Simulation summary

compound	space group	case	theory	result
Sr2Zn2GeSn	P-6m2	-	hybrid DFT (HSE06)	B_0 44 GPa
BaLa2MnS5	I4/mcm	no spin	DFT-PBEsol	energy relative to the FM-initialized state 1236 meV per Mn atom
Na2YAsO4	P2/m	-	hybrid DFT (HSE06)	E_onset (α = 10 μm⁻¹) 4.463 eV; reflectance at 589 nm 14.35 %; n(589 nm) 2.220; absorption index k at 589 nm 0.000; n(193 nm) 2.024; absorption index k at 193 nm 0.898
Hf3Co2Li3	P-62m	-	DFT (r2SCAN)	volume 16.7 Å³/atom